CGe₃Si₃Sn (space group P3m1); rSCAN; DOS near EF (about ±0.2 eV): 0.035 states/eV per atom
S₃Ti₂ (space group R3̄c); r2SCAN; volume per atom: 17.8 Å^3/atom
wurtzite-kesterite Cu₂S₄SiZn; r2SCAN; direction-averaged hole mass mh (harmonic mean): 0.854 mₑ
Co₆PdRh (space group P6̄m2); LAK (remark: doubtful: it includes the strain energy of another functional's geometry); heat of formation: 0.00 eV atom⁻¹
CaO₆Zn₅ (space group P3m1); r2SCAN; electron effective mass: 0.24 mₑ
CuNi₂Zr₃ (space group Cmmm); optB88-vdW; DOS near EF (about ±0.2 eV): 1.065 states/eV per atom
InOP (space group C2/m); evGW0@r2SCAN; calculated smallest direct gap: 2.199 eV
PdPt₅Ta₄ (space group P4/mmm); HSE06; DOS near EF (about ±0.2 eV): 0.496 states/eV per atom
C₆H₆Cl₂N₂O (space group P1̄); rVV10 (remark: without LO-TO splitting); highest Γ-point phonon frequency: 3447 1/cm
AsGa₇P₃Sb₃ (space group Imm2), constrained to the In₇P₃AsSb₃ lattice; PBEsol (remark: doubtful: the cells may differ in a second way, such as a distortion that only some of them made, so their differences needn't come from the stated change); DOS near EF (about ±0.4 eV): 0.527 states/eV per atom
HfInPd₂ (space group P4/mmm); HSEsol+SOC; calculated energy gap: 0.00 eV [measured: HfInPd2 (Heusler, Fm-3m): band gap 0 eV (a metal, no gap)]
C₂SeSnV₄ (space group P6̄m2); HSEsol; calculated energy gap: 0.00 eV